DFT results

At the HSE06 on r2SCAN geometries level, an In atom (bonded to 6 O; 3.87 Å from the defect) at an O vacancy (charge +2; the missing O was bonded to 1 In and 2 Ga; nearest metals Ga at 2.1 Å, In at 2.4 Å, Ga at 2.5 Å, Ga at 3.2 Å and Ga at 3.4 Å) in amorphous In-Ga-Zn-O (In:Ga:Zn = 1:2:1) (remark: such values missed their lab check, which had only other elements; a learned potential made the glass) shows a quadrupole coupling C_Q of ¹¹⁵In of -334 MHz.
At the LAK on r2SCAN geometries level, an In atom (bonded to 5 O; 3.70 Å from the defect) at interstitial H (charge -1; as a hydroxyl; nearest metals Ga at 2.4 Å, In at 2.5 Å, Zn at 2.6 Å, In at 2.6 Å and Ga at 3.5 Å) in non-crystalline InGaZnO4 formed by cooling at 3 kelvin per picosecond (remark: such values missed their lab check, which had only other elements; a learned potential made the glass; metals trap two of the electrons, and in HSE06 such forms are almost never as stable as charge +1; includes a lasting rearrangement of the glass) shows a quadrupole coupling C_Q of ¹¹⁵In of -214 MHz.